| crystal | functional | empirically predicted hardness HV [GPa] | isotropic aggregate VP [km/s] | transverse sound velocity vt of the polycrystalline aggregate [km/s] | ΘD (elastic) [K] | measured |
|---|---|---|---|---|---|---|
| zinc blende gallium(III) antimonide | PET-MAD-S 1.6 (machine-learned potential) | 4.307 | 3.970 | 2.278 | 245.4 | Knoop hardness 4.48 GPa (sphalerite, varies by 0.27 GPa with indenter orientation), longitudinal speed of sound 4.3 km/s, transverse speed of sound 2.52 km/s, Debye temperature 269 K (cubic, 300 K) |